DFT results

Si substituting for Cu at the coincidence interface of Al-terminated θ-CuAl2(001) with TiN(001), most stable site, one solute atom per 0.72 nm², matched at 1:4 surface cells, rotated by 0°, TiN strained by 0.3% and 0.3% by DFT (r2SCAN) (remark: an idealized interface, with no sites tried inside the TiN) → shortest Si-Cu distance from the solute 2.37 Å, shortest Si-Al distance from the solute 2.52 Å, Voronoi volume V_V of solute Si 13.9 Å³
Si substituting for Al at the coincidence interface of Al-terminated θ-CuAl2(001) with O-terminated α-quartz SiO2(0001), most stable site, one solute atom per 1.08 nm², matched at 3:5 surface cells, rotated by 15°, SiO2 strained by 3.5% and -0.4% by DFT (r2SCAN) (remark: an idealized interface, with no sites tried inside the SiO2; the partner has distorted) → shortest Si-Cu distance from the solute 2.43 Å, shortest Si-Al distance from the solute 2.49 Å, Bader partial charge of the Si impurity atom -1.53 e, Voronoi volume V_V of solute Si 18.8 Å³